Computed values

Formula	Space group	System	Method	Remark	ZPE-uncorrected E_bind(C_i–vacancy) with attraction taken as positive [eV]	C–vacancy binding energy (relative to interstitial C, positive for attraction, with r2SCAN ZPE correction) [eV]
TiN	Fm-3m	C trapped at a vacancy of Ti, C next to 1 N, host N displaced off the lattice sites	r2SCAN+rVV10 on rescaled r2SCAN geometries	not checked against measurements	1.27	1.24
TaN	No. 189	one C atom captured by the N monovacancy, C next to 5 Ta	RPBE on rescaled r2SCAN geometries	not checked against measurements; the lowest interstitial has a host atom off its site, which may take a high barrier to reach; in the undisturbed crystal it would dissolve less, bind to vacancies much more strongly and perhaps move faster	4.03	4.03